DFT results

According to r2SCAN meta-GGA, B1-phase Al0.75Sc0.25N with Hf occupying 6.25% of the cation sites and 2.08% of the cation sites vacant for charge compensation (zero stress, one Al32Sc12Hf3N48 special quasirandom structure (SQS)) (remark: the same calculation in r2SCAN+rVV10 missed its lab check) has an energy relative to the wurtzite-type (B4) structure of 154.7 meV per formula unit. According to r2SCAN meta-GGA, B3-type ZnO with Cd at 16.7% cation-site occupancy (zero stress, one Zn40Cd8O48 special quasirandom structure (SQS)) (remark: not checked against measurements) has an energy relative to the wurtzite-type (B4) structure of 18.8 meV per formula unit. At the GGA-PBEsol level, rock salt Al0.67Sc0.33N with Be on 12.5% of the cation sites and compensating vacancies on 4.17% of the N sites (stress-free, one quasi-random Al26Sc16Be6N46 cell) (remark: the same calculation in r2SCAN+rVV10 missed its lab check) shows an energy relative to the wurtzite-type (B4) structure of 21.1 meV per formula unit. According to DFT-LDA, zinc blende AlN with Ca on 4.17% of the cation sites and Ta on 2.08% of the cation sites (stress-free, one quasi-random Al45Ca2TaN48 cell) (remark: not checked against measurements) has an energy relative to the wurtzite-type (B4) structure of 64.3 meV per formula unit. According to HSE06 on r2SCAN+rVV10 geometries, B3-type AlN with Lu at 8.33% cation-site occupancy (zero stress, one Al44Lu4N48 special quasirandom structure (SQS)) (remark: not checked against measurements) has an energy relative to the wurtzite-type (B4) structure of 64.5 meV per formula unit. At the HSE06 on r2SCAN+rVV10 geometries level, layered hexagonal (held flat) Al0.75Sc0.25N with Zn on 2.08% of the cation sites and O on 2.08% of the anion sites (stress-free, one quasi-random Al35Sc12ZnN47O cell) (remark: not checked against measurements) shows an energy relative to the wurtzite-type (B4) structure of 120.8 meV per formula unit. According to DFT-LDA, nonpolar layered hexagonal AlN in which the layers are held flat and scandium substitutes for 50% of the cations by filling neighboring basal layers in sequence (unstrained Al24Sc24N48 supercell) (remark: not checked against measurements) has an energy relative to the wurtzite-type (B4) structure of -70.2 meV per formula unit. According to GGA-PBEsol, Be/Si co-doped zinc-blende AlN (12.5% Be and 12.5% Si, as fractions of cation sites) (zero stress, one Al36Be6Si6N48 special quasirandom structure (SQS)) (remark: not checked against measurements) has an energy relative to the wurtzite-type (B4) structure of 4.8 meV per formula unit. According to DFT-LDA, B3-type AlN with In at 50% cation-site occupancy (zero stress, one Al24In24N48 special quasirandom structure (SQS)) (remark: not checked against measurements) has an energy relative to the wurtzite-type (B4) structure of 11.0 meV per formula unit. At the r2SCAN meta-GGA level, Sc-doped AlN in the planar-constrained layered hexagonal phase (33.3% overall cation substitution, dopants only in every other (0001) plane) (unstrained Al32Sc16N48 supercell) (remark: not checked against measurements) shows an energy relative to the wurtzite-type (B4) structure of 113.4 meV per formula unit. According to DFT-LDA, Mg/Zr co-doped zinc-blende AlN (12.5% Mg and 12.5% Zr, as fractions of cation sites) (zero stress, one Al36Mg6Zr6N48 special quasirandom structure (SQS)) (remark: not checked against measurements) has an energy relative to the wurtzite-type (B4) structure of 53.9 meV per formula unit. At the r2SCAN+rVV10 level, rock salt GaN with Zn on 4.17% of the cation sites and Ti on 4.17% of the cation sites (stress-free, one quasi-random Ga44Zn2Ti2N48 cell) (remark: this method missed its lab check) shows an energy relative to the wurtzite-type (B4) structure of 812.4 meV per formula unit. According to r2SCAN meta-GGA, (Zn, Ti) co-doped layered hexagonal AlN with 16.7% Zn and 16.7% Ti on the cation sites, layers held flat (zero stress, one Al32Zn8Ti8N48 special quasirandom structure (SQS)) (remark: not checked against measurements) has an energy relative to the wurtzite-type (B4) structure of 162.7 meV per formula unit. According to DFT-LDA, co-substituted layered hexagonal AlN (no buckling allowed) with Ca at a cation fraction of 4.17% and O at an anion fraction of 4.17% (zero stress, one Al46Ca2N46O2 special quasirandom structure (SQS)) (remark: not checked against measurements) has an energy relative to the wurtzite-type (B4) structure of 173.1 meV per formula unit. According to GGA-PBEsol, layered hexagonal (held flat) AlN with In on 16.7% of the cation sites, with the dopants filling whole columns along c (stress-free, Al40In8N48 cell) (remark: not checked against measurements) has an energy relative to the wurtzite-type (B4) structure of 294.6 meV per formula unit. At the DFT-LDA level, rock salt AlN with Mg on 12.5% of the cation sites and Sn on 12.5% of the cation sites (stress-free, one quasi-random Al36Mg6Sn6N48 cell) (remark: the same calculation in r2SCAN+rVV10 missed its lab check) shows an energy relative to the wurtzite-type (B4) structure of 205.0 meV per formula unit.